DFT results

HfSi in Pnma, v(Hf) center by r2SCAN + dilute-defect thermodynamics (remark: not checked against measurements) -> effective formation energy at low temperature (stoichiometric crystal) 2.21 eV
gaseous Zn2(C8H18NO)2(Et)2 (C8H18NO has SMILES CC(CN(C)C)C(C)(C)[O-]), from the crystal with space group P21/c, 2 formula units per primitive cell by rev-vdW-DF2 -> dipole moment 0.16 D, lowest harmonic wavenumber 26 cm-1, mean Zn-O bond length 2.008 Å, mean Zn-C bond length 1.979 Å, mean Zn-N bond length 2.234 Å
amorphous SiO2 surface bearing 4.1 OH groups per nm², diethylzinc adsorbed on a full inhibitor layer of (dimethylamino)trimethylsilane (bound by SiMe3(NMe2) + H* → SiC3H9* + C2H7N; 2.8 per nm²), 1.45 nm² supercell by transition-state theory on ωB97M-V//r2SCAN+rVV10 (remark: not checked against measurements; one patch of a glass that a learned potential made; the slab has a lower form; with estimated vibrations) -> Arrhenius activation energy of molecular desorption (250 °C) 0.52 eV, log10 of the rate constant of molecular desorption in s⁻¹ (150 °C) 10.8, log10 of the rate constant of molecular desorption in s⁻¹ (250 °C) 12.0, log10 of the rate constant of molecular desorption in s⁻¹ (350 °C) 12.8
single Pd atom on freestanding pristine monolayer 1T-SnS2 by r2SCAN+rVV10 (remark: this method missed its lab check) -> binding energy (at its deepest site, against the free atom, positive if bound) 3.59 eV, energy relative to the free atom (at the transition state for passing through) -1.44 eV, energy relative to bulk Pd (at its deepest site) 0.85 eV, energy relative to bulk Pd (at the transition state for passing through) 3.00 eV
β-Si3N4 (0001) surface with NH2 and NH densities of 6.0 and 6.0 nm⁻², respectively, reaction N-H* + W(NtBu)2(NMe2)2 → N-W(NtBu)2(NMe2)* + HNMe2 (first ligand exchange), 1.50 nm² surface cell by r2SCAN+rVV10 -> zero-point correction to the activation barrier (from the adsorbed state) -0.11 eV, zero-point correction to the transition-state energy (relative to the separated reactants) -0.10 eV, zero-point correction to the adsorption energy before reaction 0.01 eV, zero-point correction to the reaction energy (from the separated reactants to the separated products) 0.03 eV
a shorted capacitor of wurtzite ZnO (0001) between Ru(0001) electrodes, 8 cation planes thick, hcp Ru strained to fit the film, abrupt single-domain model, at the interface that the polarization points toward by r2SCAN+rVV10 (remark: not checked against measurements) -> areal density of contacts from the film's Zn to the electrode's Ru 25.9 per nm², shortest length of contacts from the film's Zn to the electrode's Ru 2.60 Å, mean length of contacts from the film's Zn to the electrode's Ru 2.78 Å
GaN(10-10) surface with one OH on every surface Ga atom and one H on every surface N atom, etch step *Ga + *OH + HF(g) → *Ga-F + H2O(g) (HF turning OH into H2O), 0.99 nm² surface cell by HSE06-D3(BJ)//r2SCAN+rVV10 -> lowest unoccupied level of the slab (after the step, with any gaseous product gone, relative to vacuum) -3.57 eV
Zn impurity in the bcc-Mo Σ3(110) twist GB, segregation site: most compressed Mo, boundary area per solute atom = 0.84 nm² by DFT (r2SCAN) (remark: this method missed its lab check) -> segregation energy from a substitutional site in bulk Mo (negative if bound) 0.12 eV
SiI3* → SiI2* + I* on the Si-terminated C54-TiSi2(111) surface by optB88-vdW//rev-vdW-DF2 (remark: the same calculation in rev-vdW-DF2 missed its lab check) -> activation barrier from the adsorbed reactant 0.07 eV
Pca2₁ HfO2 with 6.25% Al on cation sites and 3.12% F on anion sites, zero external stress, random alloy modelled by one Hf30Al2O62F2 SQS by DFT (LDA) (remark: not checked against measurements) -> Hill bulk modulus 222 GPa, Hill shear modulus 103 GPa
formation of Hhfac* and NH2* from hfac* and NH3* on Cu(111), Hhfac: hexafluoroacetylacetone (enol), hfac: hexafluoroacetylacetonate by rev-vdW-DF2 -> N-H distance in the transition state (breaking bond) 1.60 Å, O-H distance in the transition state (forming bond) 1.07 Å, magnitude of the transition state's imaginary frequency (rigid slab) 254 cm-1, net Bader charge on the adsorbate in the transition state -0.65 e, zero-point correction to the forward barrier -0.08 eV
adsorbate-free (111) surface of CoSi2 with Si/Co/Si as its top three atomic layers, C atom (bonded to H and 2 C, and to Si of the surface; one of 2 alike) of intact adsorbed CpH, areal coverage of 0.91 per square nanometer by PBEsol ΔSCF on r2SCAN+rVV10 geometries (remark: its lab check passed, but had no case like this) -> core-level C 1s binding energy (from the Fermi level, calibrated to one measured line) 283.93 eV